Simulation summary

[r²SCAN+rVV10] alpha-cristobalite SiO₂ (101) surface carrying 4.9 × 10¹⁴ single silanols/cm², band of the Si-O stretch of OH bonded to Si (mixed with the bend of OH bonded to Si; motion of the slab's own bonds; 7 modes per cell) at the reacting site after the step O-MoOCl3* + NH3 → O-MoOCl2(NH2)* + HCl (earlier: MoOCl4 binds at O-H and loses Cl as HCl), cell area 1.6 nm² (remark: not checked against measurements; the product may have lower forms): absolute IR intensity A per cell (E-field perpendicular to the surface) = 300 km/mol